Zr2As (I4/mmm, No. 139), +2% [001] uniaxial strain / DFT-r2SCAN / softest optical mode frequency at q = 0 (negative if unstable): 96.79 cm-1
YHfSbO6 (P312, No. 149) / DFT-r2SCAN / softest optical mode frequency at q = 0 (negative if unstable): 89.78 cm-1 / ⟨ε_∞⟩: 3.832 / directionally averaged long-wavelength refractive index: 1.958 / optical birefringence (extraordinary minus ordinary): -0.158